We ran r²SCAN+rVV10 on the band of the bend of SiH bonded to two Ge and Si (2 modes per cell) at the reacting site after the step PH3(g) → PH2* + H* (at the two atoms of one dimer (bare Si and bare Si)) on clean Si0.25Ge0.75(001)-2×1 (2.5 nm² cell) (remark: the product may have lower forms) and found that its intensity-weighted mean harmonic frequency is 610 cm-1 and its ω_harm (D in place of H) is 454 cm-1. We ran RPBE//rev-vdW-DF2 on H₂O on Ir(211) with 12.8 preadsorbed F atoms per nm² (cell cross-section 1.09 nm^2) (remark: the same calculation in rev-vdW-DF2 missed its lab check on clean surfaces; the layer rearranges into a higher form than its reference, and a lower one may exist) and found that its adsorption energy (negative values indicate binding) is -0.91 eV and its E_ads − E_ads(clean surface), positive if weaker is -0.62 eV. We ran BEEF-vdW on rescaled rev-vdW-DF2 geometries on a substitutional Zr atom in the top layer of W(110) (remark: the same calculation in rev-vdW-DF2 missed its lab check on pure metals) and found that its E_sub (Zr replacing W, solid Zr and W as references) is -1.16 eV and its ΔE_seg (this site minus the equivalent site at 4.4 Å depth) is -1.15 eV. When an unsupported nanowire of diameter 0.87 nm with its axis along [0001], made of TaSi₂ (tantalum disilicide) in P6₂22, hexagonal (27-atom Ta₉Si₁₈ repeat unit) is calculated with PBEsol on rescaled r²SCAN geometries (remark: not checked against measurements; partly reconstructed from the ideal cut), the energy per atom relative to the bulk crystal at 0 K is 1.029 eV/atom and the effective surface energy γ_eff at 0 K (excess energy per nominal area) is 2.50 J/m^2. When the transition state for diffusion of H into the N-terminated ε-TaN(10-11) surface (9.5 hydrogen adatoms per square nanometer (8 per cell), all left on the surface but the most weakly bound, which is between its best surface site and its best buried site no deeper than 2.15 Å) is calculated with rev-vdW-DF2 (remark: the highest saddle may be that of a move along the surface; the saddle leads to a state with another adatom moved), the maximum displacement of a substrate atom due to all H atoms in the supercell is 0.13 angstrom and the lattice distortion energy of the host per cell, induced by all H atoms together is 0.76 eV. When Co on Ge's site in diamond-cubic Ge in Fd-3m is calculated with r²SCAN with HSE06 band edges (remark: an unsure finite-size correction; unreliable, as a larger cell changes the relaxation energy greatly; this method missed its lab check on levels), the E_rel (e⁻ capture at q = 0) is 0.15 eV. We ran HSE06-D3(BJ)//r²SCAN+rVV10 on the etch step *Zr + *OH + HBr(g) → *Zr-Br + H2O(g) (HBr turning OH into H2O; once the site has reacted with 1 HBr) on ZrO₂(001) (monoclinic, clean surface) (supercell cross-section 1.07 nm²) (remark: the surface is metastable, as it has a lower form) and found that its calculated thin-slab energy gap before the reaction step, taking surface states into account is 4.85 eV, its E_HOMO − E_vac of the slab before reaction is -8.16 eV and its LUMO level of the slab before the etch step (E_vac = 0) is -3.30 eV. When a C atom (in C5H12AlO; bonded to 2 H and Al, and to 3 Ta of the surface) of reacted AlMe2(OiPr) (split into C5H12AlO (on Ta) and H (on Ta)) on adsorbate-free Ta(110) (0.81 nm⁻² coverage) is calculated with r²SCAN on r²SCAN+rVV10 geometries (remark: other products may be lower), the Q_Bader of C (ground state) is -1.26 e, the atoms-in-molecules (AIM) charge on C with the core vacancy present and its charge counted is -1.58 e and the core-hole-induced increase in the adsorbate's Bader electron count (overestimates CT) is 0.70. We ran r²SCAN on HSE06 geometries on Ag at the Hf position (Ag_{Hf}) in baddeleyite-type hafnium dioxide (charge +2, spin 1/2, about C1 symmetry, nucleus: O with 3 Hf at 2.15 to 2.21 Å, with the most spin) and found that its CQ(¹⁷O) is -10.8 MHz and its N↑ − N↓ in the atom's Voronoi cell is 0.677 electrons. When Pd at the Al position (Pd_{Al}) in wurtzite aluminium nitride in P6₃mc, hexagonal (charge -2, spin 1/2, about Cs symmetry, nucleus: N with 4 Al at 1.89 to 1.91 Å, 3.15 Å from the atom with the most spin) is calculated with DFT-HSE06, the nitrogen-14 hyperfine interaction tensor eigenvalue closest to zero is 6.89 MHz, the ¹⁴N HFC principal value Aii (second largest in magnitude) is 6.90 MHz, the ¹⁴N hyperfine A-tensor eigenvalue with the largest absolute value is 10.4 MHz and the core contribution to A_iso(¹⁴N) is -0.94 MHz. When an O atom (bonded to 2 Ga and 1 Zn; 3.01 Å from the defect) at interstitial H (charge -1; as a hydroxyl; nearest metals Zn at 2.5 Å, Ga at 2.5 Å, Zn at 2.5 Å, Ga at 2.6 Å and Ga at 3.0 Å) in amorphous Ga-Zn oxide (Ga:Zn = 1:1) is calculated with DFT-r2SCAN (remark: such values missed their lab check; a learned potential made the glass; metals trap two of the electrons; includes a lasting rearrangement of the glass), the ¹⁷O quadrupole coupling constant (C_Q) is 6.03 MHz and the quadrupolar asymmetry parameter ηQ is 0.20. We ran r²SCAN molecular dynamics on one impact of a neutral 5 eV F atom on bare TiN(100) (incident along the normal, aimed at a point 0.1 Å from the highest Ti atom, on a line that passes 0.10 Å from Ti 0.2 Å below the top and 0.10 Å from N 2.2 Å below the top, slab at 0 K, depths below the host's highest atom, negative above it) (remark: one trajectory, not a mean) and found that its nearest-neighbor distance of the projectile at t = 1 fs is 3.09 angstrom, its nearest-neighbor distance of the projectile at t = 7.9 fs is 2.44 angstrom, its nearest-neighbor distance of the projectile at t = 14.3 fs is 1.76 angstrom, its nearest-neighbor distance of the projectile at t = 20.6 fs is 1.28 angstrom, its nearest-neighbor distance of the projectile at t = 25.7 fs is 1.63 angstrom and its nearest-neighbor distance of the projectile at t = 35.4 fs is 2.63 angstrom. We ran r²SCAN ΔSCF on an O atom (bonded to 1 Mg at 2.05 Å and 3 Hf at 2.11 to 2.19 Å; bonded to the added Mg; 4.3 Å into the monoclinic HfO2(010) from the electrode's outer plane) at Mg on Hf's site (3.2 Å into the monoclinic HfO2(010) from the electrode's outer plane) in a stack of monoclinic HfO2(010) between TiN(001) electrodes (remark: atoms' shifts narrowly missed their lab check; one small model of the interface; the stack has a lower, rebuilt form) and found that its O 1s chemical shift relative to the same atom in the absence of the defect is -0.29 eV. When a short-circuited Fe(001)/BaTiO₃(001)/Fe(001) capacitor with a tetragonal P4mm film (16 cation planes thick, ending in TiO2 below and BaO above, bcc Fe strained to fit the film, abrupt single-domain model, polarized away from the top interface, reached by spontaneous reversal from the opposite polarity, at the interface that the polarization points away from) is calculated with r²SCAN+rVV10 (remark: not checked against measurements), the d_int (last cation plane of the film to first plane of the electrode) is 2.51 angstrom, the buckling of the first electrode layer is 0.55 angstrom, the areal charge density σ of the nearer electrode half from Bader analysis is 1.30 e/nm², the mean magnetic moment in the electrode's first plane is 3.00 μB, the mean Bader charge on the outermost oxygen atoms of the film is -1.33 e and the maximum height of the film's O atoms above its outermost cation plane is 0.31 angstrom. We ran r²SCAN ΔSCF on r²SCAN+rVV10 geometries on a C atom (bonded to H and 2 C, and to Ge of the surface) of intact adsorbed RuCp2 on clean Si₀.₅Ge₀.₅(100)-p(2×2) with buckled dimers (0.82 nm⁻² coverage) (remark: not checked against measurements; one random arrangement of the alloy; partly dissociated, with a bond stretched by over 18%) and found that its core-level C 1s binding-energy shift (relative to C bonded to H, 2 C and Ru in gaseous RuCp2) is -0.84 eV, its initial-state part of the C 1s shift (relative to C bonded to H, 2 C and Ru in gaseous RuCp2) is 1.23 eV and its final-state (screening) part of the C 1s shift (relative to C bonded to H, 2 C and Ru in gaseous RuCp2) is -2.07 eV. When V_P + F near the Al₂O₃/InP(001) interface with In termination (2.0 Å into InP from interface 1 (cation-terminated top (001) face of InP, in contact with Al₂O₃)) is calculated with DFT-HSE06 (remark: one site in one model; includes a wider rearrangement of the stack; its depth differs with its charge; not checked against measurements), the F binding energy at fixed charge state q = +1 (free-atom reference, positive = bound) is 4.11 eV, the F binding energy at fixed charge state q = 0 (free-atom reference, positive = bound) is 5.27 eV, the fluorine binding energy referenced to the isolated atom (Fermi energy at the center of the InP bandgap, positive if favorable) is 4.73 eV and the binding energy with respect to free atomic fluorine for a Fermi level at the InP conduction-band edge (positive means favourable) is 5.21 eV. When a Zn atom (bonded to 3 O; 2.45 Å from the defect) at interstitial H (charge -1; as a hydroxyl; nearest metals Zn at 2.5 Å, In at 2.5 Å, Zn at 2.5 Å, In at 2.6 Å and Zn at 2.6 Å) in non-crystalline InGaZnO₄ formed by cooling at 3 kelvin per picosecond is calculated with HSE06 on r²SCAN geometries (remark: such values missed their lab check; a learned potential made the glass; it may ionize in a larger cell; metals trap two of the electrons, and in HSE06 such forms are almost never as stable as charge +1; includes a lasting rearrangement of the glass), the C_Q(⁶⁷Zn) is 20.9 MHz. When amorphous-phase Ni₆₀Al₁₅C₂₅ (melt-quenched, FM initial guess, ions held fixed) is calculated with LDA + Kubo-Greenwood on PBEsol geometries (remark: the same calculation in PBEsol missed its lab check on glasses; some light atoms bonded to each other; a learned potential made the glass), the spin-resolved residual resistivity, spin parallel to the initial moments is 370 uOhm cm and the residual resistivity for spin opposite the initial magnetization, that channel alone is 370 uOhm cm. When thermal ALD of Mo3Si on Si-terminated Mo3Si(110) from Mo(N(CH3)2)4, then SiH3N(CH3)2 (doses: 10 Pa for 2 s then 100 Pa for 10 s, with 5 s purges) is calculated with a mean-field microkinetic model on r²SCAN+rVV10//rev-vdW-DF2 (worse than guessing on published processes) (remark: this model missed its lab check; growth from the precursor alone may be false; the model has no sink for the precursor's carbon, so any that stays limits growth; saturation is unsure, as dense layers rebuild the surface; no growth of Mo3Si, with solid C favoured; that may be false, as this functional puts deposition too far uphill; the precursor alone deposits more if its residues can form a compound; not yet steady), the net Mo growth per cycle at 300 °C is 0.13 atoms/nm², the net Si growth per cycle at 300 °C is 0.26 atoms/nm², the net Mo growth per cycle at 400 °C is 0.098 atoms/nm² and the net Si growth per cycle at 400 °C is 0.20 atoms/nm². When a Ga atom (bonded to 5 O; 3.81 Å from the defect) at an O vacancy holding one H (charge +1; as H on metal; the missing O was bonded to 2 Ga and 1 Zn; nearest metals Ga at 1.6 Å, Zn at 1.9 Å, Ga at 2.1 Å, Zn at 3.4 Å and Zn at 3.7 Å) in a-GaZnO (Ga:Zn = 2:1) is calculated with DFT-r2SCAN (remark: not checked against measurements; a learned potential made the glass; without the cell's charged background, about 0.2 eV higher per unit of positive charge; with the core hole its sign may differ), the initial-state Ga 1s core-level binding energy shift relative to the Ga average in the defect-free film is -0.12 eV and the initial-state Ga 1s core-level shift (CLS) from the same atom's binding energy in the pristine structure is -0.28 eV. We ran DFT-HSE06 on Fe on Zn's site in MgZnO2 in Pmc21 (an ordered alloy) (remark: this method missed its lab check) and found that its upper limit of the stable charge-state range is 1 e and its lower end of the stable charge-state range is 0.00 e. We ran DFT-PBEsol on the band of the antisymmetric Si-Cl stretch of Cl bonded to Si (one mode per cell) at the reacting site after the step O-H* + Si(nPr)Cl3 → O-Si(nPr)Cl2* + HCl on amorphous SiO₂ with 4.1 OH/nm² (supercell cross-section 1.5 nm²) (remark: not checked against measurements; one small patch, and a learned potential made the glass; the product may have lower forms; rough, from few k-points) and found that its absolute IR intensity A per cell (E ∥ surface, both directions summed) is 73 km/mol. When an O atom (in HO2; bonded to O, and to 2 Zn of the surface) of the adsorbed product of the step OH* + H2O2 → OOH* + H2O on hydroxylated wurtzite ZnO(0001), with 5.6 bridging OH per nm² (coverage 0.92 per nm²) is calculated with r²SCAN on r²SCAN+rVV10 geometries (remark: the slab has an unscreened polarization field; the product may have lower forms), the Q_Bader of O (ground state) is -0.65 e. We ran PBEsol ΔSCF on r²SCAN geometries on the B-Sc pair (B_{C}–Sc_{Si}) in 4H-carborundum (4H polytype, charge 0, on the C site with 4 Si at 1.88 to 1.90 Å and the Si site with 4 C at 1.88 to 1.89 Å, atom: Si with 3 C at 1.86 to 1.91 Å and 1 B at 1.91 Å, 1.9 Å from the defect) (remark: such values missed their lab check; the frozen core may make Si's shifts 10 to 20% too large) and found that its silicon 2p core-electron binding energy minus its value at the same site in the defect-free lattice is -0.29 eV and its Si 2p binding energy minus its site-averaged value in the defect-free lattice is -0.31 eV.